Task: estimate the r2SCAN result for CsS2Sb (#15).
Answer: magnetic moment 0.0 μB per atom